crystal; symmetry; system; theory; remark; result
F out-diffusion at Si-terminated Mo₃Si(110); -; F coverage 10.3 atoms/nm² (7 per cell), most weakly bound atom moving from its most stable subsurface site (depth ≤ 2.15 Å) to its most stable surface site, the rest staying adsorbed; r2SCAN+rVV10 + harmonic transition-state theory on rescaled rev-vdW-DF2 geometries and vibrations; "not checked against measurements; the saddle leads to a state with another adatom moved"; "log10 of the rate constant in s⁻¹ (200 °C) 10.6; log10 of the rate constant in s⁻¹ (300 °C) 11.0; log10 of the rate constant in s⁻¹ (400 °C) 11.3"
zinc-blende Si₀.₅Ge₀.₅; -; rhenium dopant on a silicon site, an ordered alloy, charge 0, spin 1/2, about D2d symmetry, nucleus: Ge with 4 Si at 2.40 Å, 6.05 Å from the atom with the most spin, mean of 4 alike; DD-PBE0 on HSE06 geometries; -; net spin on the atom (in its Voronoi cell) -0.002 electrons
2H-WSe₂ (space group P63/mmc) with Cl replacing 2.08% of the Se atoms (6.7×10²⁰ cm⁻³); -; layered crystal in bulk form, neutral dopant superlattice, r2SCAN+rVV10 cell parameters of the undoped host, SOC excluded; LAK on r2SCAN+rVV10 geometries; not checked against measurements; "Fermi level above the conduction band edge (undoped host with as many electrons in rigid bands) 0.160 eV; density of states at the Fermi level (undoped host with as many electrons in rigid bands) 6.8e+21 per eV per cm³"
ordered Hf₀.₅Zr₀.₅O₂; Pc, monoclinic; oxygen-tantalum pair (Oᵢ–Ta_Hf), polar orthorhombic phase, Hf and Zr in alternate (001) planes, charge -2, spin 1/2, about C1 symmetry, nucleus: O with 1 Ta at 2.03 Å, 1 Hf at 2.12 Å and 1 Zr at 2.18 Å, 2.03 Å from the atom with the most spin; r2SCAN on HSE06 geometries; -; "quadrupole coupling eQVzz/h of ¹⁷O 2.33 MHz; net spin on the atom (in its Voronoi cell) 0.044 electrons"
hydroxylated wurtzite ZnO(0001) (5.6 bridging OH/nm²); -; "N atom (bonded to H and 2 C, and to Zn of the surface; donating an H bond to O) of intact adsorbed HNMe2, adsorbed at a surface density of 0.92 × 10¹⁴ per cm²"; PBEsol ΔSCF on r2SCAN+rVV10 geometries; "not checked against measurements; the slab has an unscreened polarization field; a bond of the surface opens"; core-level N 1s binding-energy shift (relative to N bonded to H and 2 C in gaseous HNMe2) -1.59 eV
cubic yttrium oxide; -; vacancy-silicon pair (V_Y–Si_Y), charge -1, spin 1/2, on the Y site with 6 O at a mean 2.28 Å and the Y site with 6 O at a mean 2.28 Å, about C1 symmetry, nucleus: Y with 6 O at 2.19 to 2.53 Å, 2.19 Å from the atom with the most spin; PBEsol on HSE06 geometries; "this charge is never the stable one; the isotropic part lacks core polarization"; "isotropic ⁸⁹Y hyperfine coupling a 8.02 MHz; axial ⁸⁹Y hyperfine coupling b (A∥ = a + 2b) -0.13 MHz"
B atom dissolved interstitially in amorphous Ru₄₆W₂₈N₂₆; -; largest interstitial voids as initial sites, relaxed, arithmetic mean over sites; PBEsol on r2SCAN geometries; "the same calculation in r2SCAN missed its lab check; a learned potential made the glass; single hops understate the barrier to diffusion"; "barrier of the easiest single hop 1.22 eV; solution energy at the easiest hop's saddle (against bulk B) 0.46 eV"
single Na atom adsorbed on clean TaC(100); -; -; transition-state theory on RPBE with r2SCAN+rVV10's prefactor; "the same calculation in r2SCAN+rVV10 missed its lab check on barriers; the program warned about an electronic state"; rate per path of hopping in the easiest direction (25 °C) 4.9e+10 s⁻¹